| Compound | Case | Theory | Remark | Result |
|---|---|---|---|---|
| bare monoclinic HfO2(-111) | C atom (bonded to 2 C and F; one of 2 alike) of intact adsorbed hexafluorobutadiene, coverage 0.76 per nm² | r2SCAN+rVV10 | at best metastable, as a reacted form is lower | shortest bond length C-C 1.34 Å; longest bond length C-C 1.49 Å; bond length C-F 1.36 Å; height above the adsorbate-free surface's top heavy atom 1.5 Å |
| unfunctionalized (0001) face of hexagonal La2O3 | C atom (in C4F3; bonded to 2 C and F) of reacted hexafluorobutadiene (split into 3 × F (on La) and C4F3 (on La and O)), coverage 0.83 per nm² | r2SCAN+rVV10 | other products may be lower | shortest bond length C-C 1.30 Å; longest bond length C-C 1.46 Å; bond length C-F 1.36 Å; height above the adsorbate-free surface's top heavy atom 3.0 Å |
| clean CoSi2(111) surface with Si–Co–Si trilayer termination | C atom (bonded to 3 C and O) of intact adsorbed tBuOH, coverage 0.91 per nm² | r2SCAN+rVV10 | - | shortest bond length C-C 1.51 Å; longest bond length C-C 1.52 Å; bond length C-O 1.52 Å; height above the adsorbate-free surface's top heavy atom 3.1 Å |